Calculated properties

Compound	Space group	Functional	Result
monoclinic CaBi<sub>4</sub>S<sub>7</sub>	Cm, No. 8	r²SCAN+rVV10	⟨V<sub>Bader</sub>⟩(Ca) 13.3 Å3; ⟨V<sub>Bader</sub>⟩(Bi) 22.7 Å3; ⟨V<sub>Bader</sub>⟩(S) 29.1 Å3
montroydite (mercuric oxide)	-	r²SCAN+rVV10	elastic modulus c<sub>44</sub> 9.9 GPa; elastic modulus c<sub>55</sub> 12.2 GPa; elastic modulus c<sub>66</sub> 12.4 GPa
orthorhombic Ca<sub>2</sub>(PO<sub>4</sub>)Cl	Pbcm, No. 57	r2SCAN meta-GGA	⟨V<sub>Bader</sub>⟩(Ca) 12.1 Å3; ⟨V<sub>Bader</sub>⟩(P) 2.7 Å3; ⟨V<sub>Bader</sub>⟩(O) 15.1 Å3; ⟨V<sub>Bader</sub>⟩(Cl) 29.0 Å3
monoclinic CoRh<sub>2</sub>IrO<sub>8</sub>	P2/m, No. 10	r²SCAN+U	λ at the reflectance dip 670 nm; reflectivity at the bottom of the spectral dip 22 %
triclinic K<sub>3</sub>GeO<sub>3</sub>(NH<sub>2</sub>)	P-1, No. 2	r²SCAN + SOC	spin-orbit-induced spin splitting in the valence band 0.00 meV; valence-band spin-splitting coefficient α 0.00 eV Å; CB spin splitting 0.00 meV; spin-splitting strength α in the conduction band 0.00 eV Å
rhombohedral SrCa<sub>2</sub>Rh<sub>3</sub>O<sub>8</sub>	R3m, No. 160	r2SCAN meta-GGA	heat of formation -1.9 eV/atom
monoclinic Sr<sub>2</sub>PbMnO<sub>6</sub>	P2<sub>1</sub>/c, No. 14	r²SCAN+U	absolute value of the spin moment μ<sub>S</sub> at the Mn site (SOC included) 2.68 μB; total spin moment (SOC included) 3.00 μB per formula unit
tetragonal CaRhAl<sub>5</sub>	P4/mmm, No. 123	r2SCAN meta-GGA	hyperbolic window width 0.00 eV; mean ε2 over 800–2500 nm (interband only, no Drude term) 31